Computed values

SnSi5P6 (Cm) was studied in rVV10, where its bulk modulus equals 41 GPa.
Within r2SCAN+rVV10, SnWSSe3 (P3m1) is found to have an energy of formation of -0.34 eV per atom.
Within HSE06, cubic Rh3Zn (No. 221) is found to have a density of states within about 0.2 eV of the Fermi level of 0.653 states/eV per atom and a mean Fermi velocity of 5.499 10⁵ m/s.
Within r²SCAN, orthorhombic BaAu2AlGe (No. 22) is found to have a calculated band gap of 0.00 eV.